Computed values

Calculations on KBaHg6(10-11) (P-6m2) with r²SCAN yield a γ_surf of 0.37 J/m2.
With r²SCAN, we obtain for Y2Ga7(112) (C2/m) a γ_surf of 0.91 J/m2.